First-principles data

Y3Te4 [I4/mmm] by r2SCAN -> magnetic moment 0.00 μB/atom
ordered Mg0.9375Zn0.0625Hf3N [Fmm2] by r2SCAN -> magnetic moment 0.00 μB/atom
Re2Pr3O9 [P-1] by HSE06 (remark: 4f moments left out) -> magnetic moment 0.00 μB/atom
Zr2HfSb [I-4] by r2SCAN -> magnetic moment 0.00 μB/atom